Calculated properties

| Formula | Symmetry | Case | Theory | Average volume per atom [Å³/atom] |
|---|---|---|---|---|
| CuHg2GaSe3S | Cm | Cm order with 50% unlike pairs | DFT-r2SCAN | 24.5 |
| Hf-Ni-Pd-Sn compound Hf4NiPd7Sn4 | P-43m | - | MACE-MPA-0 (machine-learned potential) | 17.7 |